Calculated properties

Formula	Symmetry	Case	Theory	Remark	Result
α-quartz SiO2	P3_221	defect pair of a substitutional S impurity at the O site and a substitutional N impurity at the O site, charge 0, spin 1/2, about C1 symmetry, nucleus: O with 2 Si at 1.60 to 1.61 Å, 5.37 Å from the atom with the most spin	DD-PBE0 on HSE06 geometries	-	isotropic part of the ¹⁷O hyperfine tensor -2.31 MHz; anisotropic ¹⁷O hyperfine coupling constant b (A∥ = a + 2b) -1.06 MHz; ¹⁷O NQCC -5.52 MHz; spin-up minus spin-down electron count in the atom's Voronoi cell 0.006 electrons
HfO2(-111) (monoclinic, hydroxylated, 2.3 terminal OH + 2.3 bridging OH + 2.3 H2O per nm²)	-	surface Hf atom (bonded to 6 O, and to F of the adsorbate; 1.8 Å below the adsorbate-free surface's top heavy atom; one of 2 alike) beside reacted XeF2 (split into Xe (with no bond to the surface) and 2 × F (on Hf)), coverage 0.76 × 10¹⁴ cm⁻²	HSE06 ΔSCF on r²SCAN+rVV10 geometries	its lab check passed, but had no case like this; other products may be lower; less sure for a transition metal in a compound	Hf 4f7/2 chemical shift referenced to the substrate's own Hf 4f7/2 line 0.19 eV